HSE gives triclinic Zn6SiGe2O12 [P1] (remark: doubtful: it includes the strain energy of another functional's geometry) an energy of mixing from Zn2SiO4 and Zn2GeO4 in the R-3 structure of 3.133 meV/atom.